Simulation summary

When an O atom (bonded to 2 In and 1 Ga; 3.33 Å from the defect) at an O vacancy holding one H (charge +1; as H on metal; the missing O was bonded to 1 In, 1 Ga and 2 Zn; nearest metals Ga at 1.9 Å, Zn at 2.0 Å, In at 2.3 Å, Zn at 2.6 Å and Ga at 3.5 Å) in amorphous InGaZnO4 of low density (5.53 g/cm³) is calculated with HSE06 on r²SCAN geometries (remark: such values missed their lab check; a learned potential made the glass), the oxygen-17 quadrupolar coupling C_Q is 4.69 MHz.
We ran DFT (r2SCAN) on an O atom (bonded to 3 Ga; 3.14 Å from the defect) at interstitial H (charge -1; as a hydroxyl; nearest metals Ga at 2.5 Å, Ga at 2.5 Å, Ga at 2.6 Å, Ga at 2.7 Å and Ga at 2.7 Å) in amorphous Ga2O3 (remark: such values missed their lab check; a learned potential made the glass; metals trap two of the electrons, and in HSE06 such forms are almost never as stable as charge +1; includes a lasting rearrangement of the glass) and found that its oxygen-17 quadrupolar coupling C_Q is 4.15 MHz and its asymmetry parameter of the nuclear quadrupole interaction is 0.11.
We ran LAK on r²SCAN geometries on an O atom (bonded to 1 In and 3 Zn; 2.60 Å from the defect) at an O vacancy (charge +2; the missing O was bonded to 2 In and 2 Zn; nearest metals Zn at 1.9 Å, In at 2.2 Å, In at 2.3 Å, Zn at 2.5 Å and In at 3.6 Å) in amorphous multicomponent oxide with In, Ga and Zn cations in a mole ratio of 3:1:2 (remark: such values missed their lab check; a learned potential made the glass) and found that its oxygen-17 quadrupolar coupling C_Q is -1.79 MHz.
We ran HSE06 on r²SCAN geometries on an O atom (bonded to 2 In and 1 Ga; 3.19 Å from the defect) (the higher in coupling of 2 such) at an O vacancy (charge 0; the missing O was bonded to 3 In and 1 Ga; nearest metals In at 1.9 Å, In at 2.2 Å, In at 2.5 Å, Ga at 3.1 Å and Ga at 3.5 Å) in amorphous InGaO_x (In/Ga = 3/1) (remark: such values missed their lab check; a learned potential made the glass; it may ionize in a larger cell; includes a lasting rearrangement of the glass) and found that its oxygen-17 quadrupolar coupling C_Q is 5.27 MHz.
We ran LAK on r²SCAN geometries on an O atom (bonded to 1 Ga and 2 Zn at 1.81 to 1.97 Å) in amorphous Ga-Zn oxide (Ga:Zn = 1:2) (defect-free, quenched sample 1) (remark: such values missed their lab check; a learned potential made the glass; the sign means little, as η is near 1) and found that its oxygen-17 quadrupolar coupling C_Q is -3.96 MHz.
When an O atom (bonded to 2 Ga and 1 Zn; 2.92 Å from the defect) at an O vacancy (charge +2; the missing O was bonded to 2 In and 2 Zn; nearest metals Zn at 1.9 Å, In at 2.2 Å, In at 2.3 Å, Zn at 2.6 Å and Ga at 3.2 Å) in amorphous multicomponent oxide with In, Ga and Zn cations in a mole ratio of 5:1:6 is calculated with LAK on r²SCAN geometries (remark: such values missed their lab check; a learned potential made the glass), the oxygen-17 quadrupolar coupling C_Q is 5.53 MHz.
When an O atom (bonded to 2 In and 1 Ga at 1.93 to 2.16 Å) in amorphous multicomponent oxide with In, Ga and Zn cations in a mole ratio of 4:2:3 (quenched, defect-free, sample ID 6) is calculated with DFT (r2SCAN) (remark: such values missed their lab check; a learned potential made the glass), the oxygen-17 quadrupolar coupling C_Q is 4.26 MHz and the asymmetry parameter of the nuclear quadrupole interaction is 0.81.
We ran LAK on r²SCAN geometries on an O atom (bonded to 1 In, 1 Ga and 2 Zn; 3.17 Å from the defect) at interstitial H (charge +1; as a hydroxyl; nearest metals Ga at 2.5 Å, Zn at 2.6 Å, In at 2.7 Å, Zn at 2.8 Å and In at 3.0 Å) in amorphous multicomponent oxide with In, Ga and Zn cations in a mole ratio of 2:1:1 (remark: such values missed their lab check; a learned potential made the glass; includes a lasting rearrangement of the glass; the sign means little, as η is near 1) and found that its oxygen-17 quadrupolar coupling C_Q is -2.89 MHz.
We ran DFT (r2SCAN) on an O atom (bonded to 1 In and 3 Zn at 1.97 to 2.15 Å) in amorphous multicomponent oxide with In, Ga and Zn cations in a mole ratio of 2:1:2 (quenched, defect-free, sample ID 1) (remark: such values missed their lab check; a learned potential made the glass; the sign means little, as η is near 1) and found that its oxygen-17 quadrupolar coupling C_Q is -2.20 MHz and its asymmetry parameter of the nuclear quadrupole interaction is 0.93.
We ran LAK on r²SCAN geometries on an O atom (bonded to 2 Ga and 1 Zn; 2.90 Å from the defect) at an O vacancy holding one H (charge -1; as H on metal; the missing O was bonded to 1 In, 1 Ga and 1 Zn; nearest metals Ga at 2.1 Å, Zn at 2.3 Å, Zn at 3.1 Å, In at 3.4 Å and Zn at 3.5 Å) in amorphous In-Ga-Zn oxide (In:Ga:Zn = 1:3:6) (remark: such values missed their lab check; a learned potential made the glass; it may ionize in a larger cell; metals trap two of the electrons, and in HSE06 such forms are almost never as stable as charge +1) and found that its oxygen-17 quadrupolar coupling C_Q is 4.20 MHz.
We ran HSE06 on r²SCAN geometries on an O atom (bonded to 4 Zn at 1.92 to 2.06 Å) (the lower in coupling of 2 such) in amorphous InZnO_x (In/Zn = 1/5) (quenched, defect-free, sample ID 1) (remark: such values missed their lab check; a learned potential made the glass) and found that its oxygen-17 quadrupolar coupling C_Q is -2.04 MHz.
We ran r²SCAN with semicore states on an O atom (bonded to 2 In and 1 Ga at 1.90 to 2.22 Å) in amorphous multicomponent oxide with In, Ga and Zn cations in a mole ratio of 1:3:2 (quenched, defect-free, sample ID 2) (remark: such values missed their lab check; a learned potential made the glass) and found that its oxygen-17 quadrupolar coupling C_Q is 5.16 MHz.
When an O atom (bonded to 3 In and 1 Ga at 1.95 to 2.18 Å) in amorphous multicomponent oxide with In, Ga and Zn cations in a mole ratio of 3:1:1 (quenched, defect-free, sample ID 3) is calculated with DFT (r2SCAN) (remark: such values missed their lab check; a learned potential made the glass), the oxygen-17 quadrupolar coupling C_Q is 2.35 MHz and the asymmetry parameter of the nuclear quadrupole interaction is 0.71.
When an O atom (bonded to 1 In and 3 Zn at 1.87 to 2.26 Å) in amorphous multicomponent oxide with In, Ga and Zn cations in a mole ratio of 1:1:2 (quenched, defect-free, sample ID 1) is calculated with DFT (r2SCAN) (remark: such values missed their lab check; a learned potential made the glass), the oxygen-17 quadrupolar coupling C_Q is 1.59 MHz and the asymmetry parameter of the nuclear quadrupole interaction is 0.79.
We ran DFT (r2SCAN) on an O atom (bonded to 3 In; 3.72 Å from the defect) at interstitial H (charge -1; as a hydroxyl; nearest metals Zn at 2.2 Å, In at 2.4 Å, In at 2.6 Å, Ga at 2.7 Å and Zn at 3.2 Å) in amorphous multicomponent oxide with In, Ga and Zn cations in a mole ratio of 4:1:1 (remark: such values missed their lab check; a learned potential made the glass; the structure isn't a minimum in HSE06; metals trap two of the electrons, and in HSE06 such forms are almost never as stable as charge +1; includes a lasting rearrangement of the glass) and found that its oxygen-17 quadrupolar coupling C_Q is 5.25 MHz and its asymmetry parameter of the nuclear quadrupole interaction is 0.79.
When an O atom (bonded to 4 Zn; 3.83 Å from the defect) at interstitial H (charge -1; as a hydroxyl; nearest metals Zn at 2.2 Å, Zn at 2.3 Å, Zn at 2.4 Å, Zn at 2.6 Å and In at 2.8 Å) in amorphous In-Zn oxide (In:Zn = 1:3) is calculated with HSE06 on r²SCAN geometries (remark: such values missed their lab check; a learned potential made the glass; it may ionize in a larger cell; metals trap two of the electrons, and in HSE06 such forms are almost never as stable as charge +1), the oxygen-17 quadrupolar coupling C_Q is 1.87 MHz.
When an O atom (bonded to 1 In, 1 Ga and 2 Zn at 1.84 to 2.24 Å) in amorphous multicomponent oxide with In, Ga and Zn cations in a mole ratio of 1:1:4 (quenched, defect-free, sample ID 2) is calculated with DFT (r2SCAN) (remark: such values missed their lab check; a learned potential made the glass), the oxygen-17 quadrupolar coupling C_Q is 3.30 MHz and the asymmetry parameter of the nuclear quadrupole interaction is 0.77.
We ran LAK on r²SCAN geometries on an O atom (bonded to 3 In and 1 Zn at 2.01 to 2.43 Å) in amorphous In-Ga-Zn oxide (In:Ga:Zn = 10:1:1) (defect-free, quenched sample 4) (remark: such values missed their lab check; a learned potential made the glass) and found that its oxygen-17 quadrupolar coupling C_Q is 1.75 MHz.
We ran HSE06 on r²SCAN geometries on an O atom (bonded to 1 In, 1 Ga and 1 Zn at 1.81 to 2.15 Å) in amorphous In-Ga-Zn oxide (In:Ga:Zn = 1:2:1) (defect-free, quenched sample 4) (remark: such values missed their lab check; a learned potential made the glass; the sign means little, as η is near 1) and found that its oxygen-17 quadrupolar coupling C_Q is 4.58 MHz.
We ran DFT (r2SCAN) on an O atom (bonded to 2 In and 2 Ga at 1.91 to 2.16 Å) in amorphous InGaO_x (In/Ga = 1/1) (quenched, defect-free, sample ID 3) (remark: such values missed their lab check; a learned potential made the glass) and found that its oxygen-17 quadrupolar coupling C_Q is 2.56 MHz and its asymmetry parameter of the nuclear quadrupole interaction is 0.32.
When an O atom (bonded to 1 Ga and 3 Zn at 1.88 to 2.06 Å) in amorphous multicomponent oxide with In, Ga and Zn cations in a mole ratio of 2:1:3 (quenched, defect-free, sample ID 1) is calculated with HSE06 on r²SCAN geometries (remark: such values missed their lab check; a learned potential made the glass), the oxygen-17 quadrupolar coupling C_Q is -1.62 MHz.
When an O atom (bonded to 2 In and 2 Zn at 1.98 to 2.27 Å) in amorphous multicomponent oxide with In, Ga and Zn cations in a mole ratio of 2:2:1 (quenched, defect-free, sample ID 4) is calculated with LAK on r²SCAN geometries (remark: such values missed their lab check; a learned potential made the glass), the oxygen-17 quadrupolar coupling C_Q is 3.18 MHz.
When an O atom (bonded to 3 In; to 4 In without the defect; 2.76 Å from the defect) at an O vacancy holding one H (charge +1; as H on metal; the missing O was bonded to 4 In; nearest metals In at 1.9 Å, In at 2.2 Å, In at 2.3 Å, In at 2.5 Å and In at 3.7 Å) in amorphous In2O3 is calculated with HSE06 on r²SCAN geometries (remark: such values missed their lab check; a learned potential made the glass; the sign means little, as η is near 1), the oxygen-17 quadrupolar coupling C_Q is -3.90 MHz.